Calculated properties

According to PBEsol, Al3As5GaIn (No. 6) has a crystallographic density D_x of 4.459 g/cm^3, a mean NN distance of 2.466 Å, a unit cell dimension a of 7.037 Å, a lattice constant b of 4.081 Å, a c of 16.76 Å and a β (conventional cell) of 97.92 deg.
According to PBE, Al3InO6 (Cm) has a crystallographic density D_x of 4.450 g/cm^3, a mean NN distance of 1.834 Å, a unit cell dimension a of 12.40 Å, a lattice constant b of 3.070 Å, a c of 5.865 Å and a β (conventional cell) of 102.8 deg.
According to PBEsol, AlAs2Ga4P2Sb (No. 8) has a crystallographic density D_x of 4.679 g/cm^3, a mean NN distance of 2.410 Å, a unit cell dimension a of 20.79 Å, a lattice constant b of 4.008 Å, a c of 5.660 Å and a β (conventional cell) of 105.7 deg.
At the PBEsol level, Li2Sc2SeTe3 (No. 160) shows a crystallographic density D_x of 3.882 g/cm^3, a mean NN distance of 2.659 Å, a unit cell dimension a of 4.505 Å, a c of 41.30 Å, an average distance between Te and its 4 nearest neighbours of 2.731 Å and an average distance between Se and its 4 nearest neighbours of 2.647 Å.
According to LDA, Ga4Sb3As (P-43m) has a crystallographic density D_x of 5.668 g/cm^3, a mean NN distance of 2.531 Å, a unit cell dimension a of 5.950 Å, an average distance between Sb and its 4 nearest neighbours of 2.609 Å and an average distance between As and its 4 nearest neighbours of 2.483 Å.
At the PBEsol level, Ge3Si5Zr4 (No. 8) shows a crystallographic density D_x of 5.937 g/cm^3, a mean NN distance of 2.591 Å, a unit cell dimension a of 7.442 Å, a lattice constant b of 7.389 Å, a c of 7.589 Å and a β (conventional cell) of 104.2 deg.
At the PBE level, CdO4Zn3 (No. 221) shows a crystallographic density D_x of 6.878 g/cm^3, a mean NN distance of 2.240 Å, a unit cell dimension a of 4.480 Å, an average distance between Cd and its 6 nearest neighbours of 2.240 Å and an average distance between Zn and its 6 nearest neighbours of 2.240 Å.
At the PBEsol level, S2Se2Tl3V (No. 42) shows a crystallographic density D_x of 6.856 g/cm^3, a mean NN distance of 2.501 Å, a unit cell dimension a of 10.38 Å, a lattice constant b of 10.92 Å, a c of 7.574 Å and an avg. NN distance (Se) of 2.285 Å.
At the LDA level, AgCo2Cu (No. 25) shows a crystallographic density D_x of 10.07 g/cm^3, a mean NN distance of 2.468 Å, an average distance between Ag and its 12 nearest neighbours of 2.578 Å and an average distance between Cu and its 12 nearest neighbours of 2.552 Å.
At the PBEsol level, Tl2AlInSe4 (I-42m) shows a crystallographic density D_x of 6.881 g/cm^3, a mean NN distance of 2.667 Å, a unit cell dimension a of 7.976 Å, a c of 6.573 Å, an average distance between In and its 4 nearest neighbours of 2.607 Å and an average distance between Al and its 4 nearest neighbours of 2.432 Å.
According to PBE, Cd2Cs2SeTe5Y2 (No. 38) has a crystallographic density D_x of 5.078 g/cm^3, a mean NN distance of 3.015 Å, a unit cell dimension a of 11.68 Å, a lattice constant b of 4.524 Å, a c of 17.15 Å and an average distance between Se and its 3 nearest neighbours of 2.828 Å.
According to PBEsol, Cs3La2LuS6 (No. 12) has a crystallographic density D_x of 4.832 g/cm^3, a mean NN distance of 2.922 Å, a unit cell dimension a of 7.230 Å, a lattice constant b of 12.52 Å, a c of 8.285 Å and a β (conventional cell) of 106.9 deg.
According to PBEsol, TaNb (Pm-3m) has a crystallographic density D_x of 12.93 g/cm^3, a mean NN distance of 2.837 Å, an average distance between Ta and its 8 nearest neighbours of 2.837 Å and an average distance between Nb and its 8 nearest neighbours of 2.837 Å.
At the r²SCAN level, Br3Cl3K2W (No. 42) shows a crystallographic density D_x of 3.914 g/cm^3, a mean NN distance of 2.676 Å, a unit cell dimension a of 9.714 Å, a lattice constant b of 10.39 Å, a c of 10.22 Å and an avg. NN distance (Cl) of 2.359 Å.
According to PBE, CaHf2O6Pb (No. 121) has a crystallographic density D_x of 8.546 g/cm^3, a mean NN distance of 2.182 Å, a unit cell dimension a of 5.720 Å, a c of 8.315 Å and an average distance between Hf and its 6 nearest neighbours of 2.086 Å.
At the PBEsol level, Rb2HgO2 (Fmmm) shows a crystallographic density D_x of 5.562 g/cm^3, a mean NN distance of 2.287 Å and an average distance between Rb and its 5 nearest neighbours of 2.901 Å.